Compound, Space group, Theory, Result
ZrNb, Imma, r²SCAN, mean atomic volume 20 Å³ per atom
rhombohedral CsInS₂, R3̄m, RPA@r2SCAN, formation energy from the elements -1.2 eV per atom